Compound; Symmetry; Functional; Cell volume per atom [Å³/atom]
Li₂Zr₃N₄; R3̄m; r2SCAN meta-GGA; 11.0